According to HSE06, chopinite magnesium phosphate has a theoretical VBM–CBM gap of 7.28 eV.